DFT results

TiNb2Al9 [C2/m], neutral Nb vacancy, 36-atom cell, from the pure elements by MACE-MPA-0 (machine-learned potential) -> defect formation energy 2.5 eV
rhombohedral SnSi13 [R3], neutral interstitial Xe atom, 42-atom cell, Si-rich by PBEsol -> defect formation energy 6.1 eV
hexagonal WSeS (tungsten sulfoselenide) [P-6m2], neutral vacancy on the W sublattice (next to 6 S), 24-atom cell, from the pure elements by MACE-MPA-0+D3(BJ) (machine-learned potential) -> defect formation energy 4.4 eV
LaCu2In [Fm-3m], neutral La vacancy, 32-atom cell, from the pure elements by PET-OMat-S (machine-learned potential) -> defect formation energy 1.2 eV